compound	case	theory	remark	result
gaseous Cu(hfac)2	name: bis(hexafluoroacetylacetonato)copper	ωB97M-V//ωB97X-D3(BJ)	a ground state's spin is unsure	E(cation, optimized) − E(cation, neutral geometry) -0.43 eV
outward hopping of O at the Si termination of NbSi₂(10-12)	from the preferred subsurface site in the top 2.15 Å to the preferred adsorption site, at 1.0 O atoms per nm²	RPBE on rescaled rev-vdW-DF2 geometries	not checked against measurements; the saddle leads to a state with a displaced host atom	overall ΔE‡ (no ZPE correction) 0.05 eV